Zn0.67Mg0.33O in the wurtzite structure with 6.25% of its O atoms removed without charge compensation (zero external stress, random alloy modelled by one Zn32Mg16O45 SQS, no domain walls) was studied in r2SCAN+rVV10 (remark: not checked against measurements), where its C11 equals 197 GPa, its C12 equals 109 GPa, its C13 equals 96 GPa, its C33 equals 178 GPa and its C44 equals 45 GPa.

wz-GaN:Li,Zr with 2.08% Li and 4.17% Zr as percentages of all cation sites (σ = 0, monodomain, single SQS configuration, Ga$_{45}$Zr$_{2}$LiN$_{48}$) was studied in r2SCAN+rVV10 (remark: not checked against measurements), where its C11 equals 340 GPa, its C12 equals 134 GPa, its C13 equals 103 GPa, its C33 equals 361 GPa and its C44 equals 90 GPa.

polar orthorhombic (Pca21) ZrO$_{2}$ with 12.5% Ce on the cation sites, the dopants clustered on neighbouring sites (at zero stress, Zr$_{28}$Ce$_{4}$O$_{64}$ supercell without domain walls, tensor axes: 1 long axis, 3 along P (P = 0 in fluorite)) was studied in r2SCAN+rVV10 (remark: not checked against measurements), where its C11 equals 346 GPa, its C22 equals 378 GPa, its C33 equals 369 GPa, its C23 equals 131 GPa, its C13 equals 115 GPa and its C12 equals 142 GPa.

polar orthorhombic (Pca21) Hf0.5Zr0.5O2 with Mg on 3.12% of the cation sites and compensating vacancies on 1.56% of the O sites ((111) film at +2% biaxial strain, one quasi-random Zr16Hf15MgO63 cell, single domain, axis 1 the long one and 3 along the polarization as counted from fluorite) was studied in LDA (remark: not checked against measurements), where its C11 equals 320 GPa, its C22 equals 381 GPa, its C33 equals 382 GPa, its C23 equals 123 GPa, its C13 equals 99 GPa and its C12 equals 125 GPa.

wz-AlN:Sr,Sn with 4.17% Sr and 4.17% Sn as percentages of all cation sites (σ = 0, monodomain, single SQS configuration, Al$_{44}$Sr$_{2}$Sn$_{2}$N$_{48}$) was studied in PBEsol (remark: not checked against measurements), where its C11 equals 337 GPa, its C12 equals 130 GPa, its C13 equals 107 GPa, its C33 equals 319 GPa and its C44 equals 98 GPa.

polar orthorhombic (Pca2_1) Hf$_{0.5}$Zr$_{0.5}$O$_{2}$, Ge on 3.12% of cation sites, uncompensated O vacancies on 3.12% of O sites (fully relaxed, one Zr$_{16}$Hf$_{15}$GeO$_{62}$ special quasirandom structure (SQS), single-domain, x_1 along the long axis and x_3 along P, with P referenced to fluorite) was studied in LDA (remark: not checked against measurements), where its C11 equals 382 GPa, its C22 equals 365 GPa, its C33 equals 347 GPa, its C23 equals 123 GPa, its C13 equals 122 GPa and its C12 equals 155 GPa.

polar orthorhombic (Pca21) Hf$_{0.5}$Zr$_{0.5}$O$_{2}$ with Sr on 3.12% of the cation sites and compensating vacancies on 1.56% of the O sites ((001)-oriented film, ε = -1% (biaxial), one Zr$_{16}$Hf$_{15}$SrO$_{63}$ special quasirandom structure, monodomain, x1 along the long cell axis, x3 along P referenced to fluorite) was studied in LDA (remark: not checked against measurements), where its C11 equals 423 GPa, its C22 equals 383 GPa, its C33 equals 388 GPa, its C23 equals 136 GPa, its C13 equals 142 GPa and its C12 equals 183 GPa.

polar orthorhombic (Pca21) HfO$_{2}$ with La on 6.25% of the cation sites and compensating vacancies on 1.56% of the O sites ((111)-oriented film, ε = -2% (biaxial), one Hf$_{30}$La$_{2}$O$_{63}$ special quasirandom structure, monodomain, x1 along the long cell axis, x3 along P referenced to fluorite) was studied in r2SCAN (remark: not checked against measurements), where its C11 equals 388 GPa, its C22 equals 386 GPa, its C33 equals 396 GPa, its C23 equals 134 GPa, its C13 equals 126 GPa and its C12 equals 155 GPa.

wurtzite GaN with Zn on 16.7% of the cation sites and Si on 16.7% of the cation sites ((0001) film at 0% biaxial strain, one quasi-random Ga32Zn8Si8N48 cell, single domain) was studied in r2SCAN+rVV10 (remark: not checked against measurements), where its C11 equals 357 GPa, its C12 equals 135 GPa, its C13 equals 101 GPa, its C33 equals 395 GPa and its C44 equals 95 GPa.

the polar orthorhombic Pca21 phase of ZrO$_{2}$ in which yttrium replaces 6.25% of the cations, filling consecutive cation planes normal to c one at a time, and 1.56% of the oxygen atoms are removed for charge balance (at zero stress, Zr$_{30}$Y$_{2}$O$_{63}$ supercell without domain walls, tensor axes: 1 long axis, 3 along P (P = 0 in fluorite)) was studied in r2SCAN+rVV10 (remark: not checked against measurements), where its C11 equals 347 GPa, its C22 equals 397 GPa, its C33 equals 398 GPa, its C23 equals 136 GPa, its C13 equals 111 GPa and its C12 equals 143 GPa.

ZrO$_{2}$:Si (Pca2₁, Si on 6.25% of cation sites) ((111)-oriented film, ε = -2% (biaxial), one Zr$_{30}$Si$_{2}$O$_{64}$ special quasirandom structure, monodomain, x1 along the long cell axis, x3 along P referenced to fluorite) was studied in r2SCAN+rVV10 (remark: not checked against measurements; the polar phase is strongly distorted), where its C11 equals 318 GPa, its C22 equals 373 GPa, its C33 equals 380 GPa, its C23 equals 128 GPa, its C13 equals 114 GPa and its C12 equals 129 GPa.

Within HSE06, orthorhombic Pca2_1 ZrO$_{2}$ with La and Ce on 6.25% and 3.12% of the cation sites and compensating V_O on 1.56% of the O sites (fully relaxed, one Zr$_{29}$La$_{2}$CeO$_{63}$ special quasirandom structure (SQS), single-domain, x_1 along the long axis and x_3 along P, with P referenced to fluorite) (remark: not checked against measurements) is found to have a C11 of 307 GPa, a C22 of 369 GPa, a C33 of 373 GPa, a C23 of 127 GPa, a C13 of 97 GPa and a C12 of 120 GPa.